Computed values

NiO6Y2Zn in R-3, No. 148, lattice parameters set to Y2PdZnO6 values | hybrid DFT (HSE06) | average nearest-neighbor distance ⟨dNN⟩: 1.997 Å | mean distance d_avg of the 6 nearest atoms from the Ni site: 1.901 Å
CdCu2S2Se2Si in C2, No. 5, strained +1.5% in shear between [100] and [010] | hybrid DFT (HSE06) | average nearest-neighbor distance ⟨dNN⟩: 2.277 Å | minimum first-shell distance around Se: 2.286 Å | longest Se–neighbour distance in the first coordination sphere: 2.655 Å
Ba2Cu6In in P-3m1, No. 164, lattice parameters set to Ba2Ag6In values | DFT (r2SCAN) | average nearest-neighbor distance ⟨dNN⟩: 2.803 Å | mean distance d_avg of the 5 nearest atoms from the Cu site: 2.721 Å
AuHgY4 in P4/mmm, No. 123, lattice parameters set to Y4AuZn values | DFT (PBEsol) | average nearest-neighbor distance ⟨dNN⟩: 3.085 Å | mean distance d_avg of the 8 nearest atoms from the Hg site: 3.141 Å
NbRh2Zn in I4/mmm, No. 139, strained +1.8% in shear between [001] and [110] | DFT (r2SCAN) | average nearest-neighbor distance ⟨dNN⟩: 2.671 Å | minimum first-shell distance around Rh: 2.671 Å | longest Rh–neighbour distance in the first coordination sphere: 2.890 Å
ordered In2S0.5Se1.5Te in R3m, No. 160, lattice parameters set to Sb4SSe3Te2 values | r²SCAN+D3(BJ) | average nearest-neighbor distance ⟨dNN⟩: 2.775 Å | In-site bond distance averaged over the first neighbor shell: 2.848 Å
C8H7SbTe2 in P21, -1.5% biaxial strain in the (001) plane, other dimensions held | r²SCAN+D3(BJ) | average nearest-neighbor distance ⟨dNN⟩: 1.313 Å | minimum first-shell distance around Sb: 1.781 Å | longest Sb–neighbour distance in the first coordination sphere: 1.781 Å
BaNiO8S2 in R-3, No. 148, lattice parameters set to BaNiSe2O8 values | DFT (r2SCAN) | average nearest-neighbor distance ⟨dNN⟩: 1.655 Å | mean distance d_avg of the 4 nearest atoms from the S site: 1.483 Å
Pt7Cu in Fm-3m, +2% uniaxial strain along [111], other dimensions held | DFT (r2SCAN) | average nearest-neighbor distance ⟨dNN⟩: 2.762 Å | minimum first-shell distance around Pt: 2.762 Å | longest Pt–neighbour distance in the first coordination sphere: 2.799 Å
moissanite-6H (silicon carbide), strained +2.25% in shear between [1-100] and [11-20] | hybrid DFT (HSE06) | average nearest-neighbor distance ⟨dNN⟩: 1.873 Å | minimum first-shell distance around C: 1.873 Å | longest C–neighbour distance in the first coordination sphere: 1.890 Å
CLu5Se4 in I4, No. 79, lattice parameters set to La5CSe4 values | DFT (r2SCAN) | average nearest-neighbor distance ⟨dNN⟩: 2.631 Å | mean distance d_avg of the 6 nearest atoms from the Lu site: 2.998 Å
CrCu3 in I4/mmm, on the lattice of CrAu3 | DFT (PBEsol) | average nearest-neighbor distance ⟨dNN⟩: 2.832 Å | mean distance d_avg of the 12 nearest atoms from the Cu site: 2.847 Å
Cl6InLa in C2/c, No. 15, lattice parameters set to YInCl6 values | rev-vdW-DF2 | average nearest-neighbor distance ⟨dNN⟩: 2.622 Å | mean distance d_avg of the 6 nearest atoms from the La site: 2.766 Å
Zr4S2Se5Te in P3m1, +1.5% biaxial strain in the (0001) plane, other dimensions held | r²SCAN+D3(BJ) | average nearest-neighbor distance ⟨dNN⟩: 2.677 Å | minimum first-shell distance around Se: 2.670 Å | longest Se–neighbour distance in the first coordination sphere: 2.718 Å
Cl6IrLiRb in P312, No. 149, lattice parameters set to CsLiIrCl6 values | DFT (PBEsol) | average nearest-neighbor distance ⟨dNN⟩: 2.461 Å | mean distance d_avg of the 6 nearest atoms from the Rb site: 3.383 Å
monoclinic Pt3Si, +1.5% biaxial strain parallel to (001), zero out-of-plane strain | DFT (r2SCAN) | average nearest-neighbor distance ⟨dNN⟩: 2.394 Å | minimum first-shell distance around Pt: 2.352 Å | longest Pt–neighbour distance in the first coordination sphere: 3.181 Å
Mg2BeCd3Te6 in P3m1, -1.5% biaxial strain in the (0001) plane, other dimensions held | hybrid DFT (HSE06) | average nearest-neighbor distance ⟨dNN⟩: 2.700 Å | minimum first-shell distance around Mg: 2.746 Å | longest Mg–neighbour distance in the first coordination sphere: 2.778 Å
paraelectric lithium tantalate, strained +6.75% in shear between [0001] and [1-100] | hybrid DFT (HSE06) | average nearest-neighbor distance ⟨dNN⟩: 1.963 Å | minimum first-shell distance around O: 1.957 Å | longest O–neighbour distance in the first coordination sphere: 2.016 Å
CaRhO6Br in P312, +2.4% biaxial strain in the (0001) plane, other dimensions held | hybrid DFT (HSE06) | average nearest-neighbor distance ⟨dNN⟩: 1.912 Å | minimum first-shell distance around Ca: 2.419 Å | longest Ca–neighbour distance in the first coordination sphere: 2.419 Å
MoPd5Te in P4/mmm, No. 123, lattice parameters set to CrPd5Te values | DFT (r2SCAN) | average nearest-neighbor distance ⟨dNN⟩: 2.727 Å | mean distance d_avg of the 12 nearest atoms from the Mo site: 2.754 Å
C2Y3 in R-3m, No. 166, lattice parameters set to Y3O2 values | DFT (r2SCAN) | average nearest-neighbor distance ⟨dNN⟩: 2.361 Å | mean distance d_avg of the 6 nearest atoms from the C site: 2.425 Å
CuF6RbSc in P312, No. 149, lattice parameters set to RbCuAlF6 values | DFT (r2SCAN) | average nearest-neighbor distance ⟨dNN⟩: 2.067 Å | mean distance d_avg of the 6 nearest atoms from the Sc site: 2.005 Å
NaCl3 (sodium trichloride) in R-3m, No. 166, +1% strain along the [1-100] axis, no transverse cell relaxation | DFT (PBEsol) | average nearest-neighbor distance ⟨dNN⟩: 2.414 Å | minimum first-shell distance around Cl: 2.275 Å | longest Cl–neighbour distance in the first coordination sphere: 2.275 Å
Hf2NbSe3Te3 in P3m1, No. 156, +2% biaxial strain parallel to (0001), zero out-of-plane strain | r²SCAN+rVV10 | average nearest-neighbor distance ⟨dNN⟩: 2.755 Å | minimum first-shell distance around Se: 2.653 Å | longest Se–neighbour distance in the first coordination sphere: 2.687 Å